First-principles data

ScHf2Ir3 in No. 123 by HSE06 hybrid DFT -> single-crystal elastic constant C33 315.4 GPa, single-crystal elastic constant C44 91.31 GPa, Poisson's ratio (Hill) 0.295, polycrystalline longitudinal elastic wave velocity vl 4.499 km/s, polycrystalline shear wave velocity 2.427 km/s, elastic-constant Debye temperature TD 313.1 K